First-principles data

Calculations on LaInOSe2 [P4/nmm] with r²SCAN yield a hole mass (in the ab plane) of 0.88 m_e and a hole mass (along c) of 5.3 m_e.

Calculations on CmZnSbO [P4/nmm] with r²SCAN yield an electron mass (in the ab plane) of 0.14 m_e and an electron mass (along c) of 2.5 m_e.

Calculations on Y3Ga2Sn2 [Immm] with r²SCAN yield a bulk modulus of 73 GPa.

With r2SCAN+U+rVV10 shifted to the HSE06 gap, we obtain for Co5(TeO3)4Cl2 [C2/c] a refractive index at long wavelengths of 2.05, an electronic permittivity of 4.22, a refractive index at 589 nm of 2.11, a birefringence at long wavelengths of 0.110, a birefringence at 589 nm of 0.128 and a Abbe number of 24.